Relaxed structures from a DFT study of interstitial Cu at the Ga core of the 90° Shockley partial in GaSb (F-43m)

They can include metastable forms and reference structures, such as a clean host or a free molecule. Learned potentials proposed many of the starting structures, and made any amorphous part.

The defect in the dipole's cell (CuGa288Sb288, charge +1), relaxed in r2SCAN:
577
Lattice="21.2393 -21.3152 0.0118 23.7565 21.3152 -0.032 0 0 17.3492" pbc="T T T"
Sb 22.119 -18.204 0.014
Ga 24.593 -17.304 0.015
Sb 16.976 -14.637 0.009
Sb 24.489 -14.649 0.009
Ga 19.485 -13.747 0.013
Ga 26.954 -13.715 0.007
Sb 11.883 -11.102 0.02
Sb 19.446 -11.084 0.007
Sb 26.921 -11.075 0
Ga 21.955 -10.204 0.005
Sb 21.986 -7.544 0.002
Ga 9.288 -6.668 0.019
Ga 24.493 -6.655 -0.001
Ga 31.918 -6.701 0.015
Sb 31.965 -4.051 0.013
Sb 9.187 -4.009 0.027
Sb 24.61 -3.994 -0.003
Ga 4.141 -3.104 0.018
Ga 27.121 -3.098 -0.009
Ga 1.219 0.453 0.035
Sb 22.859 3.106 -0.009
Sb 38.352 3.064 0.004
Sb 15.561 3.288 -0.006
Ga 25.383 4.01 -0.008
Ga 40.848 4.019 -0.01
Ga 18.041 4.087 0.002
Sb 33.099 6.602 0.022
Sb 18.085 6.714 0.003
Sb 25.5 6.666 -0.005
Ga 28.022 7.542 0
Ga 35.63 7.518 -0.006
Ga 20.568 7.581 -0.005
Sb 13.128 10.196 -0.014
Sb 20.582 10.224 0
Sb 28.058 10.204 -0.003
Ga 15.614 11.056 0.026
Ga 23.068 11.115 -0.009
Ga 30.574 11.08 0.012
Sb 30.539 13.747 -0.004
Sb 23.024 13.769 -0.012
Ga 18.056 14.579 -0.016
Ga 25.515 14.658 -0.013
Sb 25.404 17.314 -0.02
Ga 20.402 18.186 -0.018
Sb 3.761 -0.448 0.1
Ga 8.466 0.473 0.09
Ga 33.075 3.909 0.068
Sb 15.584 13.69 0.067
Ga 34.466 -3.26 0.187
Ga 14.897 0.746 0.189
Sb 34.984 -0.681 0.694
Ga 12.481 0.649 1.41
Sb 37.623 -0.654 1.917
Sb 13.239 -3.909 2.028
Sb 30.629 -11.092 2.149
Ga 13.174 -6.593 2.102
Ga 15.844 -3.032 2.117
Sb 31.102 -0.498 2.119
Sb 16.307 -0.387 2.147
Sb 23.724 -0.444 2.142
Ga 26.277 0.459 2.088
Ga 42.509 0.474 2.139
Sb 26.639 3.105 2.148
Sb 11.873 3.181 2.061
Ga 7.026 4.065 2.136
Ga 14.303 4.149 2.131
Ga 9.416 7.599 2.111
Sb 21.65 17.29 2.149
Ga 24.118 18.196 2.147
Sb 18.389 -18.19 2.179
Ga 20.878 -17.289 2.184
Sb 20.754 -14.637 2.177
Sb 28.19 -14.614 2.159
Ga 15.66 -13.797 2.18
Ga 23.246 -13.752 2.176
Sb 15.654 -11.109 2.171
Sb 23.203 -11.098 2.17
Ga 33.128 -10.279 2.162
Ga 10.621 -10.179 2.195
Ga 18.177 -10.207 2.178
Ga 25.692 -10.202 2.172
Sb 33.114 -7.655 2.165
Sb 25.716 -7.551 2.167
Sb 10.629 -7.484 2.184
Sb 18.213 -7.532 2.18
Ga 20.742 -6.656 2.173
Ga 28.211 -6.676 2.16
Sb 5.445 -3.974 2.196
Sb 20.865 -3.993 2.175
Sb 28.303 -4.02 2.159
Ga 38.003 -3.268 2.167
Ga 30.796 -3.156 2.185
Ga 23.393 -3.094 2.162
Ga 7.951 -3.037 2.235
Ga 18.838 0.463 2.153
Sb 4.594 3.103 2.172
Sb 19.16 3.111 2.17
Ga 36.937 3.859 2.167
Ga 21.659 4.006 2.165
Ga 29.209 3.966 2.158
Sb 29.296 6.639 2.16
Sb 36.887 6.567 2.156
Sb 21.769 6.661 2.164
Sb 14.354 6.76 2.171
Ga 31.841 7.498 2.205
Ga 16.851 7.567 2.173
Ga 24.266 7.564 2.164
Sb 16.856 10.198 2.188
Sb 24.305 10.223 2.164
Sb 31.866 10.192 2.179
Ga 19.333 11.092 2.169
Ga 26.809 11.114 2.164
Sb 19.29 13.737 2.168
Sb 26.783 13.777 2.16
Ga 21.764 14.638 2.159
Ga 29.29 14.675 2.168
Sb 23.77 20.854 2.16
Ga 35.588 -6.811 2.276
Ga 5.056 0.458 2.259
Sb 34.29 3.009 2.29
Sb 35.56 -4.181 2.376
Sb 7.643 -0.37 2.436
Ga 33.548 0.445 2.61
Sb 12.697 -0.405 3.894
Ga 12.064 -3.004 4.226
Sb 41.227 -0.462 4.246
Ga 29.869 0.448 4.238
Ga 38.652 0.453 4.201
Sb 16.974 -14.65 4.343
Sb 24.482 -14.653 4.346
Ga 19.485 -13.758 4.344
Ga 26.958 -13.763 4.344
Sb 19.449 -11.097 4.34
Sb 26.908 -11.119 4.338
Ga 29.389 -10.25 4.325
Ga 14.397 -10.171 4.332
Ga 21.958 -10.214 4.339
Sb 21.99 -7.555 4.335
Sb 29.381 -7.62 4.331
Sb 14.415 -7.479 4.309
Ga 31.88 -6.847 4.333
Ga 24.493 -6.658 4.334
Ga 16.954 -6.597 4.338
Sb 31.88 -4.232 4.329
Sb 24.608 -4.002 4.327
Sb 17.04 -3.917 4.342
Ga 19.617 -3.078 4.335
Ga 27.114 -3.112 4.325
Sb 27.382 -0.457 4.297
Ga 1.238 0.462 4.331
Ga 22.512 0.459 4.334
Sb 15.447 3.121 4.28
Sb 22.873 3.106 4.329
Sb 38.322 3.097 4.32
Sb 8.203 3.232 4.334
Ga 17.938 3.997 4.332
Ga 25.4 4.007 4.32
Ga 40.846 4.006 4.308
Ga 10.663 4.125 4.262
Sb 18.042 6.648 4.339
Sb 10.659 6.748 4.263
Sb 25.518 6.671 4.325
Ga 20.531 7.539 4.331
Ga 35.631 7.502 4.336
Ga 13.133 7.608 4.337
Ga 28.041 7.56 4.324
Sb 13.121 10.228 4.341
Sb 20.562 10.189 4.331
Sb 28.088 10.234 4.326
Ga 23.048 11.095 4.332
Ga 30.61 11.139 4.336
Sb 23.01 13.75 4.329
Sb 30.616 13.828 4.328
Ga 18.054 14.6 4.346
Ga 25.499 14.641 4.326
Sb 25.381 17.296 4.319
Ga 20.409 18.202 4.313
Sb 22.129 -18.2 4.351
Ga 24.604 -17.3 4.355
Sb 11.884 -11.114 4.356
Ga 9.383 -6.511 4.359
Sb 39.217 -4.069 4.361
Sb 9.402 -3.798 4.362
Ga 4.108 -3.119 4.354
Sb 3.743 -0.461 4.361
Sb 19.946 -0.428 4.378
Ga 15.172 0.459 4.369
Sb 30.436 3.062 4.354
Sb 33.093 6.59 4.405
Ga 15.622 11.037 4.366
Sb 15.604 13.663 4.406
Ga 34.288 -3.287 4.541
Ga 33.058 3.895 4.465
Ga 8.778 0.665 4.693
Sb 33.798 -0.694 5.066
Ga 11.063 0.654 5.683
Sb 31.147 -0.671 6.258
Sb 37.663 -0.504 6.432
Ga 42.49 0.458 6.422
Sb 11.829 3.133 6.384
Sb 18.365 -18.202 6.515
Ga 20.863 -17.305 6.52
Sb 20.743 -14.648 6.519
Sb 28.19 -14.612 6.526
Ga 23.24 -13.766 6.519
Ga 15.708 -13.745 6.511
Sb 15.678 -11.075 6.496
Sb 23.192 -11.11 6.513
Sb 30.633 -11.102 6.492
Ga 10.624 -10.174 6.522
Ga 18.196 -10.189 6.502
Ga 25.682 -10.221 6.506
Ga 33.119 -10.249 6.521
Sb 25.698 -7.572 6.506
Sb 33.109 -7.624 6.529
Sb 10.633 -7.476 6.523
Sb 18.227 -7.524 6.492
Ga 20.753 -6.652 6.498
Ga 28.192 -6.717 6.505
Ga 13.167 -6.56 6.491
Sb 28.253 -4.073 6.503
Sb 5.425 -4.006 6.51
Sb 20.874 -3.993 6.489
Sb 13.216 -3.865 6.483
Ga 30.741 -3.272 6.477
Ga 37.961 -3.168 6.508
Ga 7.917 -3.052 6.513
Ga 23.402 -3.096 6.494
Ga 15.81 -3.005 6.542
Sb 23.734 -0.448 6.493
Ga 26.248 0.478 6.481
Sb 4.594 3.115 6.515
Sb 19.133 3.096 6.502
Sb 26.62 3.12 6.499
Ga 14.308 4.017 6.465
Ga 21.643 3.993 6.493
Ga 29.17 4.005 6.493
Ga 37.043 3.989 6.526
Ga 7.037 4.07 6.53
Sb 14.335 6.663 6.483
Sb 21.761 6.652 6.498
Sb 29.282 6.668 6.503
Sb 36.954 6.656 6.502
Ga 16.822 7.532 6.509
Ga 24.264 7.549 6.494
Ga 31.819 7.542 6.54
Ga 9.428 7.579 6.454
Sb 16.845 10.171 6.531
Sb 24.302 10.208 6.496
Sb 31.86 10.223 6.514
Ga 19.328 11.062 6.501
Ga 26.807 11.096 6.495
Sb 19.299 13.707 6.499
Sb 26.774 13.758 6.491
Ga 21.762 14.645 6.495
Ga 29.278 14.65 6.491
Sb 21.654 17.303 6.487
Ga 24.125 18.208 6.488
Sb 23.798 20.87 6.468
Ga 35.595 -6.8 6.579
Sb 35.566 -4.171 6.647
Sb 7.332 -0.436 6.618
Ga 4.853 0.454 6.56
Ga 18.68 0.457 6.564
Sb 34.522 3.063 6.634
Sb 16.078 -0.346 6.71
Ga 35.237 0.49 6.944
Sb 11.07 -0.422 8.188
Ga 30.132 0.451 8.538
Sb 14.445 -7.515 8.638
Ga 11.706 -3.013 8.552
Sb 27.544 -0.456 8.585
Sb 41.382 -0.466 8.625
Ga 38.9 0.437 8.551
Ga 22.526 0.461 8.647
Sb 30.474 3.092 8.633
Ga 10.687 4.086 8.567
Sb 10.655 6.71 8.616
Ga 13.136 7.562 8.648
Sb 22.126 -18.204 8.692
Ga 24.602 -17.307 8.694
Sb 24.494 -14.651 8.688
Sb 16.977 -14.637 8.685
Ga 19.485 -13.744 8.686
Ga 26.961 -13.722 8.686
Sb 11.883 -11.098 8.695
Sb 19.444 -11.081 8.68
Sb 26.924 -11.08 8.679
Ga 14.406 -10.195 8.667
Ga 21.954 -10.201 8.678
Ga 29.419 -10.223 8.668
Sb 29.43 -7.575 8.675
Sb 21.983 -7.541 8.675
Ga 24.491 -6.653 8.673
Ga 31.917 -6.701 8.689
Ga 9.301 -6.627 8.692
Ga 16.982 -6.643 8.668
Sb 31.964 -4.051 8.688
Sb 39.206 -4.099 8.653
Sb 9.209 -3.962 8.695
Sb 17.103 -3.981 8.659
Sb 24.608 -3.992 8.669
Ga 4.146 -3.102 8.693
Ga 19.655 -3.104 8.666
Ga 27.119 -3.097 8.665
Sb 20.012 -0.458 8.658
Ga 1.23 0.452 8.713
Sb 8.273 3.104 8.663
Sb 22.86 3.106 8.665
Sb 38.352 3.064 8.679
Sb 15.527 3.238 8.668
Ga 33.075 3.91 8.742
Ga 25.384 4.013 8.666
Ga 40.849 4.019 8.665
Ga 18.005 4.062 8.669
Sb 33.099 6.603 8.696
Sb 18.072 6.693 8.676
Sb 25.503 6.669 8.669
Ga 28.025 7.548 8.674
Ga 35.63 7.522 8.668
Ga 20.556 7.57 8.668
Sb 13.127 10.187 8.657
Sb 20.577 10.215 8.674
Sb 28.064 10.211 8.671
Ga 15.611 11.051 8.698
Ga 23.063 11.111 8.665
Ga 30.581 11.095 8.686
Sb 15.583 13.686 8.74
Sb 23.023 13.766 8.663
Sb 30.554 13.765 8.669
Ga 18.054 14.576 8.658
Ga 25.515 14.658 8.661
Sb 25.408 17.315 8.655
Ga 20.4 18.184 8.657
Sb 3.775 -0.446 8.779
Ga 8.605 0.429 8.754
Ga 34.464 -3.261 8.861
Ga 14.955 0.678 8.986
Sb 34.983 -0.682 9.368
Ga 12.668 0.649 9.987
Sb 37.621 -0.655 10.591
Sb 13.227 -3.862 10.676
Sb 11.908 3.137 10.688
Sb 28.201 -14.628 10.838
Ga 23.246 -13.751 10.849
Sb 15.653 -11.107 10.844
Sb 23.202 -11.096 10.844
Sb 30.637 -11.124 10.833
Ga 33.126 -10.282 10.831
Ga 25.691 -10.201 10.846
Sb 33.112 -7.659 10.837
Sb 25.714 -7.55 10.841
Ga 20.741 -6.656 10.847
Ga 28.209 -6.675 10.835
Ga 13.172 -6.553 10.768
Sb 20.865 -3.992 10.849
Sb 28.301 -4.018 10.834
Ga 38.002 -3.269 10.841
Ga 23.393 -3.092 10.836
Ga 15.856 -3.043 10.807
Sb 31.099 -0.498 10.791
Sb 23.732 -0.443 10.812
Ga 26.282 0.462 10.76
Ga 42.508 0.474 10.812
Sb 19.16 3.109 10.838
Sb 26.641 3.108 10.822
Ga 36.936 3.859 10.84
Ga 7.045 4.049 10.805
Ga 21.656 4.008 10.837
Ga 29.211 3.968 10.831
Ga 14.307 4.159 10.803
Sb 29.298 6.643 10.834
Sb 36.887 6.568 10.829
Sb 21.77 6.662 10.836
Sb 14.361 6.765 10.839
Ga 9.438 7.556 10.8
Ga 16.855 7.57 10.845
Ga 24.267 7.566 10.837
Sb 24.307 10.224 10.837
Ga 19.334 11.093 10.842
Ga 26.811 11.117 10.837
Sb 19.291 13.737 10.842
Sb 26.787 13.78 10.833
Ga 21.764 14.638 10.833
Ga 29.295 14.681 10.84
Sb 21.651 17.29 10.823
Ga 24.118 18.195 10.821
Sb 23.768 20.853 10.831
Sb 18.39 -18.19 10.853
Ga 20.878 -17.288 10.857
Sb 20.753 -14.636 10.851
Ga 15.659 -13.795 10.853
Ga 10.623 -10.167 10.867
Ga 18.176 -10.205 10.852
Sb 10.634 -7.468 10.854
Sb 18.212 -7.531 10.854
Ga 35.587 -6.813 10.949
Sb 5.454 -3.969 10.87
Ga 30.795 -3.155 10.859
Ga 7.962 -3.028 10.908
Sb 16.419 -0.427 10.884
Ga 5.089 0.457 10.931
Ga 18.912 0.455 10.858
Sb 4.606 3.099 10.854
Ga 31.843 7.504 10.878
Sb 16.858 10.199 10.86
Sb 31.869 10.199 10.852
Sb 35.558 -4.184 11.049
Sb 34.289 3.009 10.964
Sb 7.689 -0.363 11.097
Ga 33.545 0.445 11.283
Sb 12.678 -0.388 12.533
Ga 12.072 -2.983 12.899
Sb 41.225 -0.462 12.918
Ga 29.869 0.448 12.913
Ga 38.651 0.453 12.874
Sb 15.453 3.117 12.946
Ga 10.711 4.026 12.9
Sb 22.129 -18.199 13.024
Ga 24.604 -17.299 13.026
Sb 16.972 -14.65 13.016
Sb 24.482 -14.652 13.018
Ga 19.483 -13.758 13.017
Ga 26.959 -13.764 13.011
Sb 11.883 -11.111 13.027
Sb 19.448 -11.097 13.014
Sb 26.909 -11.12 13.009
Ga 29.392 -10.257 12.995
Ga 14.395 -10.164 13.002
Ga 21.956 -10.213 13.012
Sb 21.989 -7.554 13.009
Sb 29.382 -7.624 13.002
Sb 14.412 -7.47 12.973
Ga 31.88 -6.848 13.006
Ga 24.491 -6.656 13.007
Ga 16.958 -6.607 13.021
Ga 9.386 -6.51 13.033
Sb 31.879 -4.233 13.002
Sb 39.216 -4.069 13.034
Sb 24.608 -4 13.001
Sb 17.047 -3.932 13.026
Sb 9.41 -3.797 13.036
Ga 4.109 -3.121 13.024
Ga 19.624 -3.083 13.015
Ga 27.113 -3.108 12.999
Sb 3.744 -0.462 13.018
Sb 27.381 -0.454 12.972
Ga 15.164 0.446 13.022
Ga 1.238 0.463 12.998
Ga 22.552 0.46 13.02
Sb 22.877 3.11 13
Sb 30.436 3.063 13.029
Sb 38.32 3.097 12.993
Sb 8.221 3.222 13.024
Ga 17.941 3.997 13
Ga 25.403 4.01 12.993
Ga 40.844 4.006 12.981
Sb 18.046 6.65 13.01
Sb 10.686 6.678 12.956
Sb 25.52 6.673 12.998
Ga 20.535 7.54 13.003
Ga 35.631 7.504 13.009
Ga 13.136 7.612 13.002
Ga 28.042 7.562 12.998
Sb 13.118 10.231 13.011
Sb 20.565 10.191 13.005
Sb 28.089 10.235 13
Ga 15.622 11.037 13.038
Ga 23.05 11.096 13.005
Ga 30.612 11.14 13.01
Sb 23.011 13.751 13.002
Sb 30.618 13.829 13.001
Ga 18.054 14.6 13.019
Ga 25.5 14.641 12.998
Sb 25.382 17.296 12.992
Ga 20.408 18.202 12.987
Sb 20.004 -0.437 13.071
Ga 33.058 3.896 13.139
Sb 33.093 6.592 13.079
Sb 15.603 13.662 13.079
Ga 34.288 -3.288 13.215
Ga 8.754 0.662 13.402
Sb 33.798 -0.694 13.739
Ga 11.06 0.582 14.391
Sb 31.147 -0.671 14.933
Sb 13.22 -3.874 15.149
Sb 37.664 -0.503 15.106
Ga 42.489 0.458 15.093
Sb 11.923 3.163 15.128
Ga 14.389 4.1 15.132
Ga 9.435 7.566 15.117
Sb 23.798 20.871 15.137
Sb 18.362 -18.203 15.187
Ga 20.859 -17.304 15.191
Sb 20.741 -14.648 15.191
Sb 28.189 -14.604 15.198
Ga 23.236 -13.765 15.19
Ga 15.707 -13.745 15.184
Sb 15.677 -11.075 15.166
Sb 23.191 -11.109 15.185
Sb 30.637 -11.111 15.159
Ga 10.624 -10.179 15.196
Ga 18.197 -10.195 15.18
Ga 25.68 -10.219 15.176
Ga 33.119 -10.249 15.195
Sb 25.697 -7.57 15.178
Sb 33.109 -7.624 15.203
Sb 10.633 -7.484 15.196
Sb 18.23 -7.532 15.171
Ga 20.755 -6.656 15.176
Ga 28.191 -6.713 15.173
Ga 13.169 -6.569 15.164
Sb 28.253 -4.07 15.174
Sb 5.419 -4.012 15.184
Sb 20.879 -3.998 15.169
Ga 30.741 -3.272 15.151
Ga 37.961 -3.168 15.182
Ga 7.919 -3.077 15.186
Ga 23.406 -3.098 15.172
Ga 15.812 -3.009 15.22
Sb 23.75 -0.45 15.183
Ga 4.822 0.456 15.224
Ga 18.711 0.468 15.227
Ga 26.259 0.479 15.164
Sb 4.593 3.118 15.187
Sb 19.14 3.107 15.174
Sb 26.62 3.121 15.174
Ga 21.651 3.997 15.165
Ga 29.171 4.005 15.168
Ga 37.042 3.989 15.2
Ga 7.034 4.081 15.202
Sb 14.361 6.725 15.156
Sb 21.764 6.656 15.172
Sb 29.282 6.668 15.177
Sb 36.953 6.656 15.176
Ga 31.819 7.54 15.214
Ga 16.852 7.561 15.181
Ga 24.267 7.55 15.168
Sb 16.857 10.194 15.205
Sb 24.302 10.209 15.171
Sb 31.859 10.22 15.188
Ga 19.339 11.075 15.174
Ga 26.807 11.095 15.169
Sb 19.304 13.716 15.172
Sb 26.771 13.756 15.165
Ga 29.276 14.644 15.164
Ga 21.767 14.65 15.168
Sb 21.656 17.307 15.161
Ga 24.126 18.21 15.16
Ga 35.596 -6.801 15.253
Sb 35.566 -4.171 15.321
Sb 7.293 -0.459 15.289
Sb 16.105 -0.344 15.346
Sb 34.522 3.062 15.309
Ga 35.237 0.49 15.618
Cu 12.754 0.951 16.282
Sb 10.88 -0.609 16.974
Ga 38.902 0.437 17.226
Ga 30.136 0.45 17.216
Ga 14.407 -10.203 17.341
Ga 29.415 -10.214 17.328
Sb 29.429 -7.568 17.342
Sb 14.447 -7.525 17.311
Ga 16.983 -6.647 17.344
Sb 39.207 -4.097 17.328
Sb 17.105 -3.982 17.334
Ga 11.718 -3.153 17.262
Ga 19.657 -3.104 17.341
Sb 20.003 -0.456 17.336
Sb 27.55 -0.457 17.266
Sb 41.385 -0.465 17.3
Ga 22.521 0.46 17.326
Sb 8.275 3.141 17.338
Sb 30.474 3.092 17.308
Ga 10.698 4.116 17.27
Sb 10.654 6.735 17.295
Ga 13.141 7.573 17.329
